Simulation summary

C14H16CuN4O5 (P-1) by r²SCAN+rVV10 -> magnetization M 0.00 μB per atom
La3YGe2 (Immm) by r2SCAN -> C11 89.2 GPa, C12 29.0 GPa, C13 27.5 GPa, C22 90.1 GPa, C23 41.3 GPa, C33 121 GPa
Li6Br5Cl (C2/m) by r2SCAN -> number of 4p electrons per bromine atom in filled states 5.7, band center ε_4p − E_VBM of occupied Br states -1.30 eV, number of 3p electrons per chlorine atom in filled states 5.8, band center ε_3p − E_VBM of occupied Cl states -1.98 eV
Ti3VN (Pm-3m) by r2SCAN -> λ_dip (reflectance) 500 nm, reflectivity at the dip 47 %
Pt5TlP (P4/mmm) by r2SCAN -> C11 280 GPa, C12 228 GPa, C13 150 GPa, C33 301 GPa, C44 38.0 GPa, C66 123 GPa
Sr8PtBi5 (I-4) by r²SCAN+rVV10 -> volume per atom 35.5 Å^3/atom
MgPo(BO3)2 (R-3) by r²SCAN shifted to the HSE06 gap with spin–orbit coupling -> refractive index n (λ → ∞) 2.07, electronic contribution to the dielectric constant 4.27, refractive index at 589 nm 2.15, double refraction at long wavelengths 0.116, birefringence Δn at 589 nm 0.135, V-number 17
Mg2BN2Br (C2/c) by r2SCAN -> hole eff. mass (19° from [101]) 1.4 m₀, hole effective mass along [10−1] 1.6 m₀, effective hole mass parallel to b 7.4 m₀
Mg2AuSn (P4/mmm) by r2SCAN -> nearest-neighbour bond length d(Mg–Au) 2.81 angstrom, nearest-neighbour bond length d(Mg–Sn) 3.23 angstrom
SrFeOS (P21/m) by HSE06 -> computed band gap E_g 2.65 eV
V(SO4)2 (C2/m) by r²SCAN+U+rVV10 -> mean combined spin moment of each V atom and the polarization it induces 1 Bohr magnetons
La3Cu2Al7 (R-3m) by r2SCAN -> plasma frequency 3.48 eV, root-mean-square Fermi velocity 4.40 ×10⁵ m/s, figure of merit ρ_0λ 20.5 ×10⁻¹⁶ Ω m², minimum plasma frequency 3.09 eV, largest principal value of ω_p 3.66 eV, ρ_0λ along the best axis 18.4 ×10⁻¹⁶ Ω m²
Pd(AsF6)2 (P-1) by r²SCAN+rVV10 shifted to the HSE06 gap -> principal refractive index at 589 nm (axis inclined 5° to c) 1.53, refractive index for 589 nm light polarised at an angle of 10° to the a-axis 1.54, refractive index n at 22° from [010] (λ = 589 nm) 1.55
BaLaF6 (P-1) by r2SCAN -> C44 17.0 GPa, C55 13.9 GPa, C66 31.8 GPa, C14 0.5 GPa, C15 3.1 GPa, C16 8.4 GPa
12R-PbI2 (R-3m) by r²SCAN+rVV10 -> DOS effective mass m_d* of the conduction band 0.49 m₀, N_C (300 K) 8.7e+18 cm⁻³, CB1–CB2 separation 0.01 eV, valence-band hole effective mass 1.1 m₀, m_dh* 1.1 m₀, effective valence band density of states (300 K) 2.7e+19 cm⁻³
Y2ZnSe (R-3m) by r2SCAN -> ρλ along the worst axis 37.0 ×10⁻¹⁶ Ω m²
YCuSn (Pnma) by r2SCAN -> interband imaginary permittivity ε″ at 3 eV 13, interband imaginary permittivity ε″ at 5 eV 8.4
La2Cu3Si3 (Amm2) by r2SCAN -> interband imaginary permittivity ε″ at 3 eV 13, interband imaginary permittivity ε″ at 5 eV 8.3
InIrSe3 (C2) by r²SCAN+rVV10 -> ⟨V_Bader⟩(In) 17.9 Å^3, ⟨V_Bader⟩(Ir) 17.3 Å^3, ⟨V_Bader⟩(Se) 27.6 Å^3
Sc10RuAl3 (P63/mmc) by r2SCAN -> orbital-resolved DOS at E_F for Sc 3d (eV⁻¹ per Sc atom) 0.78, orbital-resolved DOS at E_F for Ru 4d (eV⁻¹ per Ru atom) 0.11, orbital-resolved DOS at E_F for Al 3p (eV⁻¹ per Al atom) 0.30
sulfur dioxide (Aea2) by r²SCAN+rVV10 -> ratio of bulk modulus to shear modulus 1.82, longitudinal sound velocity v_L 3.12 km/s, transverse sound velocity 1.76 km/s, mean acoustic wave velocity 1.96 km/s, Debye characteristic temperature 227 K, glass limit of κ_lat 0.56 W/m-K
Li2BaP2O7 (C2/c) by r²SCAN shifted to the HSE06 gap -> index of refraction along b at a wavelength of 589 nm 1.62, refractive index for 589 nm light polarised at an angle of 4° to the a-axis 1.63, RI at 589 nm (close to the ab-plane normal) 1.64
Au5GeSb4 (I4/mmm) by r2SCAN -> volume-normalised absorption cross-section of a small spherical particle in water over 400–700 nm 7.6 μm²/μm³, volume-normalised absorption cross-section of a small spherical particle in water over 700–1350 nm 1.7 μm²/μm³
Tl2PbZnBr6 (P1) by r²SCAN+rVV10 -> computed band gap E_g 3.38 eV
La2Au4ZnGe3 (P-4m2) by r2SCAN -> volume-normalised absorption cross-section of a small spherical particle in water over 400–700 nm 16 μm²/μm³, volume-normalised absorption cross-section of a small spherical particle in water over 700–1350 nm 7.0 μm²/μm³
Ba3CeScS6 (R-3c) by r²SCAN+rVV10 shifted to the HSE06 gap -> index of refraction at 589 nm for light polarized perpendicular to the c-axis 2.20, refractive index along the c axis at 589 nm 2.40
SrIr3P2 (C2/m) by r2SCAN -> orbital-resolved DOS at E_F for Sr 4d (eV⁻¹ per Sr atom) 0.20, orbital-resolved DOS at E_F for Ir 5d (eV⁻¹ per Ir atom) 0.43, orbital-resolved DOS at E_F for P 3p (eV⁻¹ per P atom) 0.19
NpIBr3 (Pmma), 237Np Mössbauer spectrum by r²SCAN+rVV10 -> Np isomer shift relative to NpAl2 2 mm/s
MgZn2WO6 (R3) by HSE06 -> computed minimum direct band gap 4.51 eV, computed SOC-corrected band gap 4.13 eV, computed minimum vertical band gap in the presence of SOC 4.43 eV
Sr3Rh4As4 (Pmmm) by r2SCAN -> orbital-resolved DOS at E_F for Sr 4d (eV⁻¹ per Sr atom) 0.24, orbital-resolved DOS at E_F for Rh 4d (eV⁻¹ per Rh atom) 0.57, orbital-resolved DOS at E_F for As 4s (eV⁻¹ per As atom) 0.015, orbital-resolved DOS at E_F for As 4p (eV⁻¹ per As atom) 0.41
RbKGeSe2S (C2/m) by r²SCAN+rVV10 shifted to the HSE06 gap -> computed excess of the optical onset over the energy gap 0.59 eV, direct-transition absorption onset at α = 10 × 10⁴ cm⁻¹ 3.53 eV, α_direct at λ = 589 nm 0.00 per μm, limiting efficiency of a 0.5-micrometre-thick solar cell based on the direct absorption spectrum 6.1 %
Sc4Pd2Ga (R-3m) by r2SCAN -> density of states at the Fermi energy 0.86 per eV per atom